Computed values

r²SCAN run on Ti2MoC2N [P-3m1], (01-12) surface finished: work function = 3.59 eV
HSE run on NaBiTeSe [R-3m] finished: theoretical smallest direct gap = 1.94 eV
r2SCAN+rVV10 run on WB2S4 [P6_3/mmc, no. 194] finished: atomic volume = 15.8 Å^3/atom
r2SCAN+U run on Fe4WO9 [P-1, no. 2] finished: E_form = -1.80 eV per atom
r²SCAN run on La2IrTe(10-14) [R-3m, no. 166] finished: work function = 3.27 eV
r²SCAN run on Nb2RhB2 [P4/mnc, no. 128] finished: crystallographic density D_x = 8.66 g/cm3, E_compound − E_competing phases = 76 meV/atom, cohesive energy of the solid = 6.83 eV per atom, DOS at E_F = 0.63 per eV per atom
r2SCAN+rVV10 run on Ga3OCl5(001) [P2_1/c, no. 14] finished: surface energy σ = 0.13 J m⁻²
rev-vdW-DF2 run on Ca2SbI [R3m, no. 160] finished: crystallographic density D_x = 3.92 g/cm3, E_compound − E_competing phases = 80 meV/atom
r²SCAN run on Co3Si2P4 [P2_1/c, no. 14] finished: E_form = -0.39 eV per atom
HSE run on Zn2In2RhVO9 [C2/m, no. 12] finished: theoretical smallest direct gap = 1.22 eV, crystallographic density D_x = 5.96 g/cm3, E_compound − E_competing phases = 101 meV/atom
GGA-PBEsol run on Y4NiRh2Pd(01-15) [R-3m, no. 166], non-spin-polarized finished: surface energy σ = 1.29 J m⁻²
r2SCAN, at 0 K, by one route run on Bi12WMo3Te2O36 [P1, no. 1] finished: spontaneous polarization = 55.8 μC cm⁻²
r²SCAN run on La2HfO5 [Pnma, no. 62] finished: atomic volume = 16.4 Å^3/atom
r2SCAN+rVV10 run on alpha-Hg2MoO4 finished: shear elastic modulus = 19 GPa, Young's modulus E = 52 GPa
r2SCAN+rVV10 run on Y3BiMgSe3 [Pm-3m, no. 221] finished: E_form = -1.55 eV per atom
HSE06 with spin-orbit coupling run on CuAsSe [Pnma, no. 62] finished: HSE06 direct–fundamental gap difference including SOC = 0.07 eV, HSE06 band gap reduction due to spin-orbit coupling = 0.06 eV
r²SCAN run on TlBa2Sr2V3O12 [I4_1/acd, no. 142] finished: shear elastic modulus = 28 GPa, Young's modulus E = 75 GPa
r²SCAN run on Ge3Te2O12 [R-3, no. 148] finished: E_form = -1.34 eV per atom
r2SCAN+rVV10 run on HgTe6 [C2, no. 5] finished: atomic volume = 33.4 Å^3/atom
r²SCAN run on LiNbO3-type ZnTiO3 [R3c], (11-26) surface finished: surface energy σ = 1.30 J m⁻²
G₀W₀@r2SCAN (with r2SCAN's spin-orbit coupling added) run on CsIO3 [I4cm] finished: theoretical minimum direct band gap (G0W0+SOC) = 5.45 eV, theoretical G0W0+SOC direct–fundamental gap difference = 0.03 eV
r2SCAN+rVV10 run on CaPbSnSe3 [P3m1] finished: E_form = -1.12 eV per atom
r²SCAN run on DyCu2BS4 [P3121], (10-14) surface finished: surface energy σ = 0.52 J m⁻²
rev-vdW-DF2 run on HgNbS2 [P63/mmc] finished: E_form = -0.85 eV per atom
r²SCAN run on CuBe2AlS4 [I-4, no. 82], temperature: 300, grain: 20 finished: largest eigenvalue of κ_lat (r2SCAN, phonon BTE, T = 300 K) = 15.63 W/(m K), isotropic average of the lattice thermal conductivity tensor at 300 K without isotopic disorder (phonon Boltzmann equation, r2SCAN meta-GGA) = 15.75 W/(m K), four-phonon scattering fraction for heat-carrying modes at 300 K from the Boltzmann transport equation with r2SCAN = 7.6 %, mean free path above which phonons carry half of the heat at 300 K (Boltzmann transport, r²SCAN) = 299.8 nm, a-axis lattice thermal conductivity at 300 K (r2SCAN, phonon BTE) = 15.59 W/(m K), lattice contribution to the thermal conductivity along b at 300 K (Boltzmann transport, r2SCAN meta-GGA) = 15.59 W/(m K)
HSE06 with spin-orbit coupling where it matters, at 300 K run on SiTe [Cmc21] finished: density of states effective mass of holes calculated with the HSE06 hybrid functional = 1.25 m0
r²SCAN run on Mg2AlB4O(0001) [R-3m, no. 166] finished: work function = 4.05 eV
Boltzmann equation in PET-OMat, on a structure that the potential relaxed and DFT didn't run on RbHoO2 [P63/mmc], temperature: 300 finished: proportion of lattice thermal conductivity due to interband phonon tunnelling at 300 K (Boltzmann transport, machine-learned interatomic potential) = 2.79 %, Γ_4ph/Γ_total of heat-carrying modes (300 K, BTE, ML potential) = 12.8 %, Λ at κ_cum/κ_L = 0.5 (MLP-based phonon BTE, 300 K) = 19.4 nm, lattice thermal conductivity κ_a at 300 K (Boltzmann transport, ML potential) = 8.34 W/(m K), MLIP-based phonon thermal conductivity in the b direction at 300 K from Boltzmann transport theory = 8.34 W/(m K), κ_ph ∥ c (300 K, BTE, ML potential) = 3.85 W/(m K)
r²SCAN run on BeCd2ZnAs8 [C222, no. 21], carriers: holes, per-atom: 0.1 finished: superconducting T_c at 0.1 holes/atom (r2SCAN) = 10.1 K, superconducting critical temperature T_c at a hole doping of 0.1 per atom (anisotropic theory, r2SCAN) = 10.5 K, electron-phonon coupling strength calculated with r2SCAN at a hole concentration of 0.1 per atom = 1.22, ω_log (r2SCAN, 0.1 holes/atom) = 9.2 meV
r2SCAN+rVV10 run on wurtzite CdS [P6_3mc, no. 186] finished: B_0 = 63 GPa; vs experimental value: bulk modulus 62.7 GPa (greenockite, single crystal, 298 K, adiabatic)
a photodiode's simulation (drift-diffusion, with HSE06's gap and AMSET on r2SCAN's bands) run on perovskite SrHfS3, wavelength: 355, thickness: 2000, diameter: 80, bias: 5, gap: HSE06, bands: semilocal finished: bandwidth (BW) as a photodiode = 1.85 GHz, quantum efficiency at a wavelength of 355 nm = 100 %, efficiency-bandwidth product = 1.85 GHz, saturation photocurrent per unit area = 344.9 A/cm²
HSE run on Ag3Pb2Ge3As6 [I-43m, no. 217] finished: theoretical smallest direct gap = 0.83 eV